Computed values

thermal Ru ALD on a Ru(0001) substrate (precursor: Ru(C2H5)Cp(CO)2, first co-reactant: NH₃, second co-reactant: H₂), doses: 10 Pa for 2 s then 100 Pa for 10 s then 100 Pa for 10 s, with 5 s purges | a mean-field microkinetic model on r2SCAN+rVV10//rev-vdW-DF2 (worse than guessing on published processes) (remark: this model missed its lab check; the model has no sink for the precursor's carbon, so any that stays limits growth; self-limited growth, with solid C favoured) | net Ru growth per cycle (400 °C) 1.5 atoms/nm²